crystal & system & method & remark & result \\
\hline
hydroxylated α-cristobalite SiO$_{2}$(101) (single silanols, 4.9 OH/nm²) & O atom (in C4H11O3Si; bonded to C and Si) of the adsorbed product of the step O-Si(OEt)3* + H2O → O-Si(OH)(OEt)2* + EtOH (earlier: Si(OEt)4 binds at O-H and loses OEt as EtOH), at a coverage of 0.61/nm² & r²SCAN on r²SCAN+rVV10 geometries & the product may have lower forms & Bader charge of O (ground state) -1.39 e; Bader charge of O (with the core hole, counting its charge) -0.77 e; adsorbate's gain of Bader electrons with the core hole (which overstates the charge transfer) 0.09 \\
hydroxylated monoclinic HfO$_{2}$ ($\bar{1}$11) facet with 2.3 terminal OH and 2.3 μ-OH groups per nm² & O atom (in C5H9O2; bonded to C, and to Hf of the surface; one of 2 alike) of reacted tBuCOOH (split into C5H9O2 (on Hf) and H (on O)), at a coverage of 0.76/nm² & r²SCAN on r²SCAN+rVV10 geometries & other products may be lower & Bader charge of O (ground state) -1.25 e; Bader charge of O (with the core hole, counting its charge) -0.73 e; adsorbate's gain of Bader electrons with the core hole (which overstates the charge transfer) 0.19 \\
amorphous Al$_{2}$O$_{3}$ with 7.2 OH groups/nm² & surface O atom (bonded to H and Al, and to Sn of the adsorbate; 0.2 Å below the adsorbate-free surface's top heavy atom) beside intact adsorbed SnCl4, at a coverage of 0.90/nm² & r²SCAN on r²SCAN+rVV10 geometries & one small patch, and a learned potential made the glass; the surface is metastable, as it has a lower form & Bader charge of O (ground state) -1.41 e; Bader charge of O (with the core hole, counting its charge) -0.89 e \\